Compound  Symmetry  System  Theory  Remark  Result
CrAl  Fd-3m  neutral Cr vacancy, 32-atom cell  DFT-PBEsol  doubtful: the moment doesn't fit the electron count, so bands are partly filled on this k-mesh  net spin moment of the cell 4.222 μB; largest spin moment on one atom 1.709 μB
orthorhombic Bi1 Mg5 Rh6(0 1 0) surface  Cmmm, No. 65  13.2-Å-thick slab  HISS  -  work function 4.26 eV
monoclinic P2 Se4 Zr5  C2/m, No. 12  Pb on the Zr site (PbZr) (site 1 of 3), 1 in every 15 substituted  rVV10  -  substitution energy 2.91 eV
montroydite (mercuric oxide)  Pnma, No. 62  -  HSE06+D3(BJ)  -  median energy of the optical transitions 6.901 eV
triclinic Cs2 H1 Sb1 Sn1  P-1, No. 2  neutral vacancy on the Cs sublattice (VCs) (15-fold site), vs. pure elements, 30 atoms/cell  DFT-HSE06  doubtful: it includes the strain energy of another functional's geometry  formation energy 1.81 eV
monoclinic Se2 Te1  C2/m, No. 12  two-dimensional crystal, 3 layers thick  PET-MAD-S 1.6+D3(BJ) (machine-learned potential)  -  cleavage energy 0.39 J/m²
CoPtCu  I4mm  (100) surface, 10.6 Å film  N12  -  magnetic moment 0.64 μB per atom
monoclinic Al3 Ga3 P4 Sb2  Cm, No. 8  neutral Sb antisite on the P site (SbP) (site 3 of 4), vs. pure elements, 36 atoms/cell  DFT (LDA)  doubtful: it includes the strain energy of another functional's geometry  formation energy 0.60 eV